Computed values

CaCu in Pm-3m; DFT (PBEsol); bulk modulus 43 GPa
Ti3HfC3 in Cmcm; r2SCAN meta-GGA; bulk modulus 210 GPa